DFT results

rutile titanium(IV) oxide, Mn_{Ti} defect, Q = -1, S = 2, pseudo-D2h symmetry
functional: HSE06 hybrid DFT
total manganese spin population: 3.74 electrons
total oxygen spin population: 0.09 electrons
total titanium spin population: 0.17 electrons